reduced-density amorphous InGaZnO<sub>4</sub> (ρ = 5.24 g cm⁻³), O atom (bonded to 3 In and 1 Ga; 3.91 Å from the defect) at an O vacancy (charge 0; the missing O was bonded to 2 In and 1 Zn; nearest metals In at 1.8 Å, Zn at 2.1 Å, In at 2.5 Å, Ga at 3.1 Å and Ga at 3.6 Å)
functional: DFT-r2SCAN
remark: such values missed their lab check; a learned potential made the glass; the sign means little, as η is near 1
electric quadrupole coupling constant C_Q of the O-17 nucleus: -2.28 MHz
quadrupole asymmetry parameter η: 0.92